Simulation summary

Task: estimate the r²SCAN+rVV10 result for CO on Si(100)-(2×1) with each dimer atom capped by a single F (molecular adsorbate, areal density 0.85 nm⁻²) (remark: at best metastable, as a reacted form is lower in r2SCAN+rVV10).
Answer: shortest adsorbate-surface C(ads)···F(surf) contact (non-bonded) 2.90 angstrom and largest C-O bond length change upon adsorption -0.003 angstrom

Q: What does r²SCAN+rVV10 give for adsorbed CO on a fluorinated α-Al₂O₃ (0001) surface carrying 15.3 bridging F atoms per nm² (molecular adsorbate, areal density 0.73 nm⁻²)?
A: The shortest adsorbate-surface C(ads)···F(surf) contact (non-bonded) is 3.06 angstrom and the largest C-O bond length change upon adsorption is 0.000 angstrom.